{"compound": "Hf2Zr4Ni3Ru3", "space_group": "I4/mmm", "method": "SevenNet-l3i5 (machine-learned potential)", "remark": "doubtful: the cell and its end members may not have kept one structure", "formation energy referenced to the P4/mmm phases of HfZr₂Ru₃ and HfZr₂Ni₃ [meV/atom]": 40.89}